Simulation summary

At the r2SCAN level, MgRhZn6 [P6/mmm] shows a states at the Fermi level of 0.36 per eV per atom.
At the r2SCAN level, CaZnIn5 [P4/mmm, no. 123] shows a states at the Fermi level of 0.35 per eV per atom.
At the r2SCAN level, Y5Rh4Zn [P4/mmm, no. 123] shows a states at the Fermi level of 0.46 per eV per atom.
According to r2SCAN, Ru2FeSn [Fm-3m] has a states at the Fermi level of 0.47 per eV per atom.